Simulation summary

## KTl$_{2}$AuO$_{2}$ [Pnnm, orthorhombic]
rev-vdW-DF2 results
net magnetic moment μ: 0.0 Bohr magnetons per atom

## zincblende gallium(III) arsenide [F$\bar{4}$3m, cubic]
DFT (r2SCAN) results
net magnetic moment μ: 0.0 Bohr magnetons per atom

## NaMnVO$_{4}$ [Pnma, orthorhombic]
r2SCAN+U+rVV10 results
net magnetic moment μ: 0.0 Bohr magnetons per atom

## GdPdAuIn [P4/nmm, tetragonal]
DFT (r2SCAN) results
net magnetic moment μ: 1.8 Bohr magnetons per atom

## Ni$_{4}$Ga$_{5}$ [R$\bar{3}$m, rhombohedral]
DFT-PBE results
net magnetic moment μ: 0.0 Bohr magnetons per atom

## Na2Ba2La4O9 [R-3m]
DFT (r2SCAN) results
net magnetic moment μ: 0.0 Bohr magnetons per atom

## Hf$_{4}$GeSb$_{7}$ [Pm, monoclinic]
DFT (r2SCAN) results
net magnetic moment μ: 0.0 Bohr magnetons per atom

## CuCoO$_{2}$ delafossite
DFT-PBEsol results
net magnetic moment μ: 0.0 Bohr magnetons per atom